Simulation summary

| Formula | Space group | Method | Result |
|---|---|---|---|
| tetragonal Ga2S2Te | #109 | DFT-r2SCAN | ω_max(Γ) of the simulation cell 384.4 cm^-1 |
| orthorhombic NaGeNO | #59 | mTASK | average electron effective mass 0.31 mₑ |